Simulation summary

[r²SCAN] interstitial nitrogen in an amorphous HfO2 stack between TiN(001) electrodes, distance to the outermost electrode plane 2.2 Å, interface 1, sheet density 8.6×10¹³ cm⁻² (remark: one site in one model; the defect moves or rebonds away from this site; includes a wider rearrangement of the stack; not checked against measurements): E_form (EF = electrode Fermi level, μ referenced to molecular N2) = -1.50 eV